Computed values

| formula | space group | case | method | remark | highest optical phonon frequency at Γ [cm^-1] |
|---|---|---|---|---|---|
| orthorhombic Pt$_{5}$Ag$_{3}$ | Amm2, orthorhombic | at the lattice parameters of Ag$_{3}$Au$_{5}$ | EAM (force field) | without LO-TO splitting | 165 |